Computed values

DFT (PBEsol) predicts that orthorhombic Ba2IrPtIn4 intermetallic (space group Amm2) (ε_[010] = -1%, uniaxial) (remark: doubtful) has a density of states within about 0.2 eV of the Fermi energy of 0.398 states/eV per atom.